DFT results

Compound; Symmetry; Functional; Result; experimental value
Pb2YSbO6; C2/c; r²SCAN; "density 8.28 g/cm³; energy above competing phases 12 meV/atom; cohesive energy 5.00 eV/atom"; -
Al₂Pt₂Sr; I4/mmm, No. 139; r²SCAN; "density 8.72 g/cm³; cohesive energy 5.01 eV/atom; states at Fermi level 0.525 per eV per atom"; -
hexagonal lanthanum bromide; P6₃/m, No. 176; r²SCAN; "density 4.94 g/cm³; energy above competing phases -254 meV/atom; cohesive energy 4.28 eV/atom"; density 5.1 g/cm³, cohesive energy 4.32 eV per atom (heats of formation)
Ruddlesden–Popper Ba₃O₇Zr₂; -; r²SCAN; "density 6.08 g/cm³; energy above competing phases -1 meV/atom; cohesive energy 6.59 eV/atom"; -